First-principles data

- MnNa2GeO4 [Pc], start: HSE06: spin-polarised G0W0@HSE06 (with r2SCAN+U's spin-orbit coupling added) G0W0(HSE06) quasiparticle gap including SOC 4.87 eV, conduction band edge spin splitting (HSE06+G0W0 with SOC) 0.00 eV, energy of the lowest unoccupied d state above the CBM (G0W0 on HSE06, with SOC) 3.28 eV
- Co3O2F4 [P21/c], start: HSE06: spin-polarised G0W0@HSE06 (with PBEsol+U's spin-orbit coupling added) G0W0(HSE06) quasiparticle gap including SOC 2.63 eV, conduction band edge spin splitting (HSE06+G0W0 with SOC) 0.00 eV, energy of the lowest unoccupied d state above the CBM (G0W0 on HSE06, with SOC) 0.00 eV